DFT results

Within DFT-LDA, the (100) face of intermetallic Sr3PdCu (P21/m, no. 11) (14.1 Å thick film) is found to have a density of states within about 0.2 eV of the Fermi level of 0.470 states/eV per atom.
Within r2SCAN+D3(BJ), Ga2Te3Se2 (C2/m, no. 12) is found to have a volume of 29.2 Å³ per atom.